| Compound | Symmetry | Functional | Formation energy per atom [eV/atom] |
|---|---|---|---|
| Zr5Sb3As | P63/mcm, No. 193 | DFT (r2SCAN) | -0.94 |
| RbCuTiTe2Se | P21/m, No. 11 | r2SCAN+rVV10 | -0.94 |
| Sr5Ge3 | I4/mcm, No. 140 | DFT (r2SCAN) | -0.66 |
| Ca3Mn2O7 | Cmcm, No. 63 | r2SCAN+U | -2.68 |
| TiFeNiRh | Pmmm | DFT (r2SCAN) | -0.45 |
| LaYRuPd | F-43m, No. 216 | DFT (r2SCAN) | -0.50 |
| CsMnSn2Cl8 | P-1, No. 2 | r2SCAN+U+rVV10 | -1.39 |
| Y2Ru2Ir3B4 | Fmmm, No. 69 | DFT (r2SCAN) | -0.76 |
| Pt6GaBi | P4/mmm, No. 123 | DFT (r2SCAN) | -0.24 |
| MnCu6Ga2 | C2/m, No. 12 | DFT (r2SCAN) | -0.04 |
| CaMg2Zn3 | P63/mmc, No. 194 | DFT (r2SCAN) | -0.15 |
| GaOF | Pmmn, No. 59 | r2SCAN+rVV10 | -2.44 |
| Ba2In2Al | C2/m, No. 12 | DFT (r2SCAN) | -0.49 |
| Pt6In2H | Fm-3m | DFT (r2SCAN) | -0.36 |
| Cs2Ga2TeS3 | Cm, No. 8 | r2SCAN+rVV10 | -1.15 |
| VMn2Fe5 | I4/mmm, No. 139 | DFT (r2SCAN) | 0.05 |
| Y2AgAu | Fm-3m, No. 225 | DFT (r2SCAN) | -0.63 |
| HgS2O7 | P21/c, No. 14 | DFT (r2SCAN) | -1.15 |
| PtIrTe6 | R-3, No. 148 | r2SCAN+rVV10 | -0.22 |
| C20H16N4O16Yb2 | P-1, No. 2 | r2SCAN+rVV10 | -0.86 |
| C4H10N2 | P21/c, No. 14 | r2SCAN+rVV10 | -0.14 |
| Ag2CdI2Br2 | Pmn21 | r2SCAN+rVV10 | -0.53 |
| Nb2WO6 | P42/mnm, No. 136 | r2SCAN+U | -2.58 |
| FeCoAlSi | Pmmm, No. 47 | DFT (r2SCAN) | -0.40 |
| FePtInO6 | P42nm, No. 102 | r2SCAN+U | -1.13 |
| ThRuHg | Cmcm, No. 63 | DFT (r2SCAN) | -0.48 |
| Ca2Au3Bi | Pmm2, No. 25 | DFT (r2SCAN) | -0.73 |
| Nd8CoGa3 | P63mc | DFT (r2SCAN) | -0.38 |
| BaSr4In2 | R-3m, No. 166 | DFT (r2SCAN) | -0.36 |
| Sc3Ag2C | Cmmm, No. 65 | DFT (r2SCAN) | -0.36 |
| Cu3Te2 | P4mm, No. 99 | DFT (r2SCAN) | -0.04 |
| CsRb2GdF6 | C2/m, No. 12 | DFT (r2SCAN) | -3.49 |